Computed values

tetragonal Al2SbAs (P4mm, no. 99), two-dimensional structure, 2-layer | PBE+D3(BJ) | mean distance to the nearest neighbour 2.608 Å | height between the outermost atoms 9.058 Å | mean spacing of the layers 5.683 Å
α-TiPt, (100) surface plane, thickness t = 9.1 Å | DFT (PBEsol) | mean distance to the nearest neighbour 2.672 Å | distance between the film's outermost nuclei 7.255 Å | shortest distance between two atoms 2.622 Å
monoclinic NbWMoS6 (Cm, no. 8), two-dimensional structure, 2-layer | PBE+D3(BJ) | mean distance to the nearest neighbour 2.409 Å | height between the outermost atoms 9.058 Å | mean spacing of the layers 5.903 Å
monoclinic GeSiO4 (P2_1/c, no. 14), (001) surface plane, thickness t = 4.7 Å | DFT (PBE) | mean distance to the nearest neighbour 1.658 Å | distance between the film's outermost nuclei 4.012 Å | shortest distance between two atoms 1.617 Å
tetragonal TaPO5 (P4/nmm, no. 129), (100) surface plane, thickness t = 12.9 Å | DFT (PBEsol) | mean distance to the nearest neighbour 1.632 Å | distance between the film's outermost nuclei 12.55 Å | shortest distance between two atoms 1.469 Å
orthorhombic SnGeN2 (Ima2, no. 46), (010) surface plane, thickness t = 3.9 Å | DFT (PBE) | mean distance to the nearest neighbour 1.883 Å | distance between the film's outermost nuclei 2.264 Å | shortest distance between two atoms 1.741 Å
AlN (F-43m), (110) surface, 6.2 Å film | DFT (PBE) | mean distance to the nearest neighbour 1.834 Å | distance between the film's outermost nuclei 4.649 Å | shortest distance between two atoms 1.796 Å
trigonal Sc2VN3 (P-3m1, no. 164), (10-10) surface plane, thickness t = 5.3 Å | DFT (PBE) | mean distance to the nearest neighbour 1.997 Å | distance between the film's outermost nuclei 4.142 Å | shortest distance between two atoms 1.851 Å
hexagonal BN (P-6m2, no. 187), two-dimensional structure, 3-layer | rev-vdW-DF2 | mean distance to the nearest neighbour 1.450 Å | height between the outermost atoms 6.569 Å | mean spacing of the layers 3.284 Å
vacancy-ordered double perovskite Cs2PbCl6, (110) surface plane, thickness t = 11.5 Å | DFT (PBE) | mean distance to the nearest neighbour 2.814 Å | distance between the film's outermost nuclei 11.16 Å | shortest distance between two atoms 2.541 Å
rhombohedral Fe2O3 (R-3c, no. 167), (0001) surface plane, thickness t = 4.4 Å | DFT (PBEsol) (remark: doubtful) | mean distance to the nearest neighbour 1.781 Å | distance between the film's outermost nuclei 3.158 Å | shortest distance between two atoms 1.758 Å
cubic KF (Fm-3m, no. 225), (001) surface plane, thickness t = 5.3 Å | DFT (PBEsol) | mean distance to the nearest neighbour 2.596 Å | distance between the film's outermost nuclei 2.643 Å | shortest distance between two atoms 2.596 Å
monoclinic WMo2S6 (Cm, no. 8), two-dimensional structure, 2-layer | PBE+D3(BJ) | mean distance to the nearest neighbour 2.403 Å | height between the outermost atoms 9.170 Å | mean spacing of the layers 6.033 Å
rhombohedral BiFeO3 (R3c, no. 161), (11-20) surface plane, thickness t = 10.9 Å | DFT (PBEsol) (remark: not the ground state; doubtful: the cells may differ in a second way, such as a distortion that only some of them made, so their differences needn't come from the stated change) | mean distance to the nearest neighbour 1.974 Å
orthorhombic CaAg (Cmcm, no. 63), (001) surface plane, thickness t = 4.7 Å | DFT (PBE) | mean distance to the nearest neighbour 2.979 Å | distance between the film's outermost nuclei 2.254 Å | shortest distance between two atoms 2.871 Å
CsTlClI (P4mm), (110) surface, 13.7 Å film | DFT (r2SCAN) | mean distance to the nearest neighbour 3.164 Å | distance between the film's outermost nuclei 10.45 Å | shortest distance between two atoms 2.871 Å